| Crystal | Symmetry | Functional | Compression modulus [GPa] |
|---|---|---|---|
| Zr₄NiGe | I422, #97 | PET-OMat-S (machine-learned potential) | 106 |